First-principles data

AgZnHgI5 (P1) by GGA-PBEsol => polycrystalline longitudinal sound velocity 1.488 km/s, aggregate shear-wave velocity VS 0.912 km/s, elastic Debye temperature θD 87.89 K
B5N3P2 (Imm2, no. 44) by r²SCAN => polycrystalline longitudinal sound velocity 13.21 km/s, aggregate shear-wave velocity VS 8.575 km/s, elastic Debye temperature θD 1399 K
NbTaMo4 (Cmm2, no. 35) by GGA-PBEsol => polycrystalline longitudinal sound velocity 5.829 km/s, aggregate shear-wave velocity VS 2.988 km/s, elastic Debye temperature θD 395.6 K
Mg2SiGeO6 (R3, no. 146) by GGA-PBEsol => polycrystalline longitudinal sound velocity 8.783 km/s, aggregate shear-wave velocity VS 5.048 km/s, elastic Debye temperature θD 793.8 K
ScTiMo4 (F-43m, no. 216) by PET-MAD-S 1.6 (machine-learned potential) => polycrystalline longitudinal sound velocity 5.920 km/s, aggregate shear-wave velocity VS 3.149 km/s, elastic Debye temperature θD 404.0 K
BaPtP2 (P2/m, no. 10) by GGA-PBEsol => polycrystalline longitudinal sound velocity 4.231 km/s, aggregate shear-wave velocity VS 2.333 km/s, elastic Debye temperature θD 273.5 K
MgIn2Hf3Ir6 (Immm, no. 71) by GGA-PBEsol => polycrystalline longitudinal sound velocity 4.601 km/s, aggregate shear-wave velocity VS 2.460 km/s, elastic Debye temperature θD 322.2 K
ScRhNiLi (F-43m) by PET-OMat-S (machine-learned potential) => polycrystalline longitudinal sound velocity 4.874 km/s, aggregate shear-wave velocity VS 2.310 km/s, elastic Debye temperature θD 319.1 K
AgCdIrH6 (F-43m, no. 216) by PET-MAD-S 1.6 (machine-learned potential) => polycrystalline longitudinal sound velocity 3.563 km/s, aggregate shear-wave velocity VS 1.540 km/s, elastic Debye temperature θD 248.7 K
BaAu4Sb (F-43m, no. 216) by PET-OMat-S (machine-learned potential) => polycrystalline longitudinal sound velocity 2.656 km/s, aggregate shear-wave velocity VS 0.930 km/s, elastic Debye temperature θD 110.2 K
NaLiTe (F-43m) by SevenNet-0 (machine-learned potential) => polycrystalline longitudinal sound velocity 2.873 km/s, aggregate shear-wave velocity VS 1.296 km/s, elastic Debye temperature θD 143.5 K
W2GeSi (Fm-3m) by MACE-MPA-0 (machine-learned potential) => polycrystalline longitudinal sound velocity 4.840 km/s, aggregate shear-wave velocity VS 1.864 km/s, elastic Debye temperature θD 255.4 K
IrRhCuSi (F-43m, no. 216) by PET-MAD-S 1.6 (machine-learned potential) => polycrystalline longitudinal sound velocity 5.208 km/s, aggregate shear-wave velocity VS 2.534 km/s, elastic Debye temperature θD 364.3 K
NbPtZn (Cmcm, no. 63) by GGA-PBEsol => polycrystalline longitudinal sound velocity 4.573 km/s, aggregate shear-wave velocity VS 1.899 km/s, elastic Debye temperature θD 254.9 K
Ni3PtN (Pm-3m) by MACE-MPA-0 (machine-learned potential) => polycrystalline longitudinal sound velocity 5.224 km/s, aggregate shear-wave velocity VS 2.538 km/s, elastic Debye temperature θD 382.9 K
Ba3Ca3BiSb2H3 (R32, no. 155) by GGA-PBEsol => polycrystalline longitudinal sound velocity 3.412 km/s, aggregate shear-wave velocity VS 1.850 km/s, elastic Debye temperature θD 203.4 K
Ga2Al3N5 (Imm2, no. 44) by GGA-PBEsol => polycrystalline longitudinal sound velocity 8.841 km/s, aggregate shear-wave velocity VS 5.053 km/s, elastic Debye temperature θD 755.5 K
HfV2Al2In2 (Imm2, no. 44) by GGA-PBEsol => polycrystalline longitudinal sound velocity 5.312 km/s, aggregate shear-wave velocity VS 3.000 km/s, elastic Debye temperature θD 385.9 K
Al3InSe4 (Pm-3m, no. 221) by GGA-PBEsol => polycrystalline longitudinal sound velocity 4.309 km/s, aggregate shear-wave velocity VS 1.950 km/s, elastic Debye temperature θD 236.9 K
Cs2AgRhCl6 (Fm-3m, no. 225) by PET-MAD-S 1.6 (machine-learned potential) => polycrystalline longitudinal sound velocity 3.603 km/s, aggregate shear-wave velocity VS 1.935 km/s, elastic Debye temperature θD 215.7 K
MgCdZnTe2Se (C2, no. 5) by HSE06 => polycrystalline longitudinal sound velocity 3.709 km/s, aggregate shear-wave velocity VS 1.877 km/s, elastic Debye temperature θD 200.9 K
Ba2IrPtO6 (Fm-3m) by PET-OMat-S (machine-learned potential) (remark: not the ground state) => polycrystalline longitudinal sound velocity 4.224 km/s, aggregate shear-wave velocity VS 1.473 km/s, elastic Debye temperature θD 206.9 K
Rh6Cu3SnSi2 (Immm, no. 71) by GGA-PBEsol => polycrystalline longitudinal sound velocity 5.712 km/s, aggregate shear-wave velocity VS 2.776 km/s, elastic Debye temperature θD 394.7 K
LaLuO3 (Pmn21, no. 31) by GGA-PBEsol => polycrystalline longitudinal sound velocity 4.725 km/s, aggregate shear-wave velocity VS 2.288 km/s, elastic Debye temperature θD 320.4 K